DFT results

CdFePBr, sheet; rSCAN (remark: not the ground state); electronic DOS in a window of about ±0.2 eV centered on the Fermi energy 0.171 states/eV per atom; spin polarisation in the vicinity of the Fermi level -40.34 %; maximum local spin moment 2.843 Bohr magnetons
rhombohedral PdAuAgPb (R3̄m), under 5 GPa pressure; PBE; volume per atom 18.6 Å3/atom
orthorhombic Al₄As₃Sb (Pmm2), (100) plane strained biaxially by -2.4%, remaining dimensions unchanged; PBE (remark: doubtful); average high-frequency dielectric constant 10.12
tetragonal Sr₂InPO₆ (P4/mmm); MACE-MPA-0 (machine-learned potential); lowest optical-branch frequency at the BZ center (negative for an imaginary mode) -575.7 cm⁻¹
hexagonal titanium diboride, under 4 GPa pressure; PW91; electronic DOS in a window of about ±0.2 eV centered on the Fermi energy 0.126 states/eV per atom
rhombohedral NaInSe₂ (R3̄m), lattice parameters set to NaVSe₂ values; PBE; average nearest-neighbor distance ⟨dNN⟩ 2.740 angstrom; ⟨dNN⟩ (In site, 6-fold coordination) 2.703 angstrom
ThHf2O6 (C2/m); r2SCAN; calculated density 8.694 g/cm³; average nearest-neighbor distance ⟨dNN⟩ 2.057 angstrom; unit-cell edge length a 10.58 angstrom; b 3.940 angstrom; length of lattice vector c 7.238 angstrom; conventional-cell β 119.8 degrees
Ti2C (Fd-3m); r2SCAN; enthalpy of formation -0.80 eV per atom
orthorhombic Zr₃NbSe₈ (Pmm2); GFN1-xTB (tight binding) (remark: doubtful: it relaxed to a cell whose proportions differ from the given one's by over 8%); volume per atom 23.9 Å3/atom
NbIr6Ge6 (P6/mmm); r2SCAN; calculated band gap Eg 0.00 eV
cubic silicon diselenide (SiSe₂) (Pa3̄); WC; electronic DOS in a window of about ±0.4 eV centered on the Fermi energy 0.417 states/eV per atom
orthorhombic Ir₇Pt (Cmmm), biaxial ε∥ = +1.2%, (010) plane; r2SCAN; longest center-to-vertex distance in the Pt coordination polyhedron 2.765 angstrom; strain along the (010) plane normal -1.014 %